Calculated properties

Rh in Fm-3m, #225, in uniaxial strain normal to (100), lateral lattice held | r²SCAN (remark: run without spin, though a magnetic state lies lower at the highest stress; past the first instability in r2SCAN) | strain energy at 30% tensile strain: 845.9 meV atom⁻¹
GaAs in F-43m, #216, in compression along [110], other stresses relaxed | r²SCAN (remark: past the first instability in r2SCAN) | E_strain at 16% compressive strain: 301.4 meV atom⁻¹ | E_strain at 16.6% compressive strain: 327.4 meV atom⁻¹ | E_strain at 18% compressive strain: 383.3 meV atom⁻¹
Ge in Fd-3m, in tension along [111], other stresses relaxed | r²SCAN | strain energy at 15% tensile strain: 184.7 meV atom⁻¹ | strain energy at 17.5% tensile strain: 234.6 meV atom⁻¹ | strain energy at 20% tensile strain: 284.8 meV atom⁻¹ | strain energy at 22.5% tensile strain: 332.9 meV atom⁻¹
LiNbO3 in R3c, #161, LiNbO3-type structure, in compression along [10-10], other stresses relaxed | r²SCAN (remark: past the peak, where the crystal may have given way; past the first instability in r2SCAN) | E_strain at 22.5% compressive strain: 425.3 meV atom⁻¹
TiSi2 in Fddd, #70, C54 structure, axes b < a < c, in shear on (011) along [01-1], other stresses relaxed | r²SCAN (remark: past the first instability in r2SCAN) | strain energy at 21% shear strain: 234.5 meV atom⁻¹ | strain energy at 24.5% shear strain: 302.3 meV atom⁻¹ | strain energy at 28% shear strain: 371.0 meV atom⁻¹ | strain energy at 31.5% shear strain: 438.8 meV atom⁻¹
AlN in P6_3mc, #186, wurtzite structure, in uniaxial strain normal to (10-10), lateral lattice held | r²SCAN | strain energy at 18% tensile strain: 338.7 meV atom⁻¹ | strain energy at 19.5% tensile strain: 384.3 meV atom⁻¹ | strain energy at 21% tensile strain: 428.5 meV atom⁻¹
NbN in Fm-3m, #225, in tension along [111], other stresses relaxed | r²SCAN (remark: in r2SCAN the structure is unstable, or nearly so, even before it's strained) | strain energy at 30% tensile strain: 547.9 meV atom⁻¹ | strain energy at 32.5% tensile strain: 654.1 meV atom⁻¹ | strain energy at 35% tensile strain: 768.5 meV atom⁻¹ | strain energy at 37.5% tensile strain: 890.5 meV atom⁻¹ | strain energy at 40% tensile strain: 1018.9 meV atom⁻¹ | strain energy at 42.5% tensile strain: 1152.5 meV atom⁻¹
Mo in Im-3m, #229, in biaxial tension in (100), equal strains in the plane, free along its normal | r²SCAN | strain energy E_s at biaxial strain ε = 9%: 341.4 meV atom⁻¹ | strain energy E_s at biaxial strain ε = 9.5%: 371.1 meV atom⁻¹ | strain energy E_s at biaxial strain ε = 10%: 398.3 meV atom⁻¹
Cu in Fm-3m, #225, in compression along [110], other stresses relaxed | r²SCAN (remark: past the first instability in r2SCAN) | E_strain at 20% compressive strain: 701.1 meV atom⁻¹ | E_strain at 22% compressive strain: 947.0 meV atom⁻¹ | E_strain at 24% compressive strain: 1258.8 meV atom⁻¹ | E_strain at 26% compressive strain: 1652.2 meV atom⁻¹ | E_strain at 28% compressive strain: 2144.1 meV atom⁻¹ | E_strain at 30% compressive strain: 2756.3 meV atom⁻¹
GaN in P6_3mc, #186, ordered alloy formed by replacing 1 out of every 8 Ga atoms with Cd, wurtzite structure, neutral Ga7CdN8 cell of symmetry P3m1, in shear on (10-10) along [-12-10], other stresses relaxed | r²SCAN (remark: run without spin, though a magnetic state lies lower at the highest stress) | strain energy at 21% shear strain: 124.4 meV atom⁻¹ | strain energy at 24.5% shear strain: 165.0 meV atom⁻¹ | strain energy at 28% shear strain: 206.8 meV atom⁻¹
ZrN in Fm-3m, #225, in tension along [100], other stresses relaxed | r²SCAN | strain energy at 1% tensile strain: 1.8 meV atom⁻¹ | strain energy at 2.5% tensile strain: 10.6 meV atom⁻¹ | strain energy at 5% tensile strain: 38.8 meV atom⁻¹ | strain energy at 7.5% tensile strain: 79.8 meV atom⁻¹
C in Fd-3m, #227, in tension along [100], other stresses relaxed | r²SCAN | strain energy at 1% tensile strain: 1.8 meV atom⁻¹ | strain energy at 2.5% tensile strain: 11.7 meV atom⁻¹ | strain energy at 5% tensile strain: 46.1 meV atom⁻¹ | strain energy at 7.5% tensile strain: 102.0 meV atom⁻¹ | strain energy at 10% tensile strain: 177.9 meV atom⁻¹ | strain energy at 12.5% tensile strain: 272.4 meV atom⁻¹
ZrO2 in P4_2/nmc, #137, tetragonal structure, in shear on (011) along [100], other stresses relaxed | r²SCAN | strain energy at 1.4% shear strain: 0.5 meV atom⁻¹ | strain energy at 2.4% shear strain: 1.3 meV atom⁻¹ | strain energy at 3% shear strain: 1.8 meV atom⁻¹ | strain energy at 3.5% shear strain: 2.3 meV atom⁻¹ | strain energy at 3.9% shear strain: 2.7 meV atom⁻¹ | strain energy at 4.4% shear strain: 3.1 meV atom⁻¹
TiN in Fm-3m, in uniaxial strain normal to (100), lateral lattice held | r²SCAN (remark: past the first instability in r2SCAN) | strain energy at 9% tensile strain: 105.8 meV atom⁻¹ | strain energy at 12% tensile strain: 167.8 meV atom⁻¹ | strain energy at 15% tensile strain: 233.8 meV atom⁻¹ | strain energy at 18% tensile strain: 300.2 meV atom⁻¹ | strain energy at 21% tensile strain: 364.8 meV atom⁻¹
CoSi2 in Fm-3m, #225, fluorite-type structure, in shear on (001) along [110], other stresses relaxed | r²SCAN (remark: the structure may change to another form before the highest stress; past the first instability in r2SCAN) | strain energy at 31.5% shear strain: 320.2 meV atom⁻¹ | strain energy at 35% shear strain: 396.0 meV atom⁻¹ | strain energy at 38.5% shear strain: 476.0 meV atom⁻¹ | strain energy at 40.2% shear strain: 515.3 meV atom⁻¹ | strain energy at 42% shear strain: 610.9 meV atom⁻¹
Al in Fm-3m, #225, in tension along [100], other stresses relaxed | r²SCAN | strain energy at 1% tensile strain: 0.5 meV atom⁻¹ | strain energy at 2.5% tensile strain: 3.0 meV atom⁻¹ | strain energy at 5% tensile strain: 11.6 meV atom⁻¹ | strain energy at 7.5% tensile strain: 25.1 meV atom⁻¹ | strain energy at 10% tensile strain: 43.1 meV atom⁻¹ | strain energy at 12.5% tensile strain: 64.9 meV atom⁻¹